When a bismuth dopant on an arsenic site (next to 1 Al and 3 Ga) in Ga$_2$AlAs$_3$ in Cm, No. 8 (under -1% of biaxial strain in the (001) plane, 1 in 15) is calculated with PET-OMat-S+D3(BJ) (machine-learned potential), the ΔE$_{sub}$ is 1.35 eV.

When the RuNiSi$_4$ (101) surface in P4/mmm, No. 123 (12.7 Å film) is calculated with PBEsol, the computed VBM–CBM gap is 0.00 eV.

When an atomically thin sheet of SnPtSeS$_3$ is calculated with PBEsol (remark: doubtful), the VBM depth below vacuum is 5.86 eV.

When Pb3SnI8 in P2/m is calculated with LDA (remark: doubtful: it includes the strain energy of another functional's geometry), the heat of formation is -0.91 eV atom⁻¹.

We ran PBE on the Al$_2$PAs (11$\bar{2}$0) surface in R3m, No. 160 (3.9 Å film) and found that its electron affinity χ is 3.86 eV.

We ran PBE on a film with its surfaces parallel to the (0001) planes of La (about 9 Å thick, with Ca for the outermost La) (remark: doubtful: the average over energy may be far from the value at the Fermi level itself, and can even change the other way) and found that its DOS near E$_F$ (about ±0.2 eV) is 2.426 states/eV per atom.

We ran HSE06@PBE on a lead dopant on an aluminum site in α-LiAlO$_2$ in R$\bar{3}$m, No. 166 (under -0.75% of biaxial strain in the (0001) plane ({111} on the underlying cubic axes), 1 in 7) and found that its computed E$_{LUMO}$ − E$_{HOMO}$ is 1.090 eV, its total spin magnetic moment of the cell is 0.999 μ_B and its maximum site-projected spin moment is 0.257 μ_B.

When the NiCoS$_2$ (10$\bar{1}$0) surface in P$\bar{3}$m1, No. 164 (5.8 Å film) is calculated with PBEsol, the electron work function is 5.37 eV.

When the (001) surface of TiO2(B) in C2/m (18.8 Å film) is calculated with PBEsol, the electron affinity χ is 4.42 eV. When TiO2 (phase not stated) is measured, the electron affinity is 4.2 eV (approximate, solar cell photoanode).

We ran PBE on NbPO5 in P4/nmm and found that its unit-cell parameter a is 6.481 Å and its c-axis length is 4.193 Å.

We ran PBEsol on the (001) surface of Sr in Im-3m (21.0 Å film) and found that its electron work function is 2.54 eV. When Sr (phase not stated) is measured, the work function is 2.59 eV (polycrystal, not well substantiated, thermionic).

When the TiVO$_4$ (100) surface in Pmn2$_1$, No. 31 (4.4 Å film) is calculated with PBE, the maximum site-projected spin moment is 0.687 μ_B.

When LuTaO$_4$ in P2/c, No. 13 is calculated with HSE06@PBE, the computed largest energy gap near the Fermi level is 6.335 eV and the computed E$_{LUMO}$ − E$_{HOMO}$ is 6.335 eV.

We ran PBE on a mercury dopant on an aluminum site in 2H delafossite AgAlO$_2$ (under +1% of biaxial strain in the (0001) plane, 25% Hg) (remark: doubtful: the moment doesn't fit the electron count, so bands are partly filled on this k-mesh) and found that its total spin magnetic moment of the cell is 0.777 μ_B and its maximum site-projected spin moment is 0.298 μ_B.

We ran optB86b-vdW+U on the (100) surface of NbTiO4 in I-4m2 (7.9 Å film) (remark: doubtful: it includes the strain energy of another functional's geometry) and found that its surface energy is 1.21 J m⁻².

We ran r2SCAN+D3(BJ) on a neutral W vacancy (next to 2 Ge and 8 Si) in W2GeSi3 in Amm2 (36-atom cell, from the pure elements) (remark: doubtful: it includes the strain energy of another functional's geometry) and found that its energy of formation is 3.21 eV.